First-principles data

formula	symmetry	method	net moment [μB/atom]
Sr2Mg2Rh	P21/m, No. 11	DFT-PBEsol	0.00
RbPb2F5	Immm, No. 71	hybrid DFT (HSE06)	0.00
Cs3BeH5	I4/mcm	r2SCAN+rVV10	0.00
Bi3O4Cl	P4/mmm, No. 123	r2SCAN+rVV10	0.00
ordered Cd0.75Zn0.25GeO3	R3, No. 146	DFT (r2SCAN)	0.00
NaGaCr2O8	C2/m, No. 12	DFT (r2SCAN)	0.00
Zr6OsBi2	I4/mmm	DFT (r2SCAN)	0.00
Na3VS4	I-43m	DFT (r2SCAN)	0.00
PClF2	P21/m, No. 11	DFT (r2SCAN)	0.00
LiPb2Br5	Pbam, No. 55	r2SCAN+rVV10	0.00
LiZnSiPN4	I-4, No. 82	r2SCAN+rVV10	0.00
YTe7	Pm-3m, No. 221	DFT-PBE	0.00
AgCuBr2	P-4m2, No. 115	DFT (r2SCAN)	0.00
Tl3AlF6	I4/mmm, No. 139	hybrid DFT (HSE06)	0.00
Ac4MgAlSi6	P63/mmc, No. 194	DFT (r2SCAN)	0.00
Ag2CdSnS4	Pmn21, No. 31	r2SCAN+rVV10	0.00
HfTaH4	P4/mmm, No. 123	DFT (r2SCAN)	0.00
arsenolite (As4O6)	-	r2SCAN+D4	0.00
Sn(SCN)2	P-1, No. 2	r2SCAN+rVV10	0.00
Ta2OsPdSn2	P-4m2, No. 115	r2SCAN+rVV10	0.00
Sr2NiH6	I4/mmm, No. 139	DFT (r2SCAN)	0.00
CaThV2O8	I-4m2, No. 119	DFT (r2SCAN)	0.00
K2Pt(CN)4	P21/c, No. 14	hybrid DFT (HSE06)	0.00
MgZnTiO4	Imma, No. 74	DFT (r2SCAN)	0.00
BaAuGaH4	P63mc, No. 186	DFT (r2SCAN)	0.00
Sc2ZrReC4	Immm, No. 71	r2SCAN+rVV10	0.00
IrPSe	Pmn21	r2SCAN+rVV10	0.00
corundum-type Mg4Ta2O9	-	r2SCAN+rVV10	0.00
BaTiCuAs2	I-4m2, No. 119	DFT (r2SCAN)	0.16
La4AlCl3	Pm-3m, No. 221	r2SCAN+rVV10	0.00
NbW3	P4/mmm, No. 123	DFT (r2SCAN)	0.00
half-Heusler HfNiSn	F-43m	r2SCAN+rVV10	0.00